First-principles data

1. SbTeSe4 (space group C2/m), R-3m order: LDA (remark: doubtful: it includes the strain energy of another functional's geometry) energy relative to the C2/c order 4.161 meV/atom
2. Al2TaC2 (space group Imm2): RPA@r2SCAN energy relative to the C2/c order 15.31 meV/atom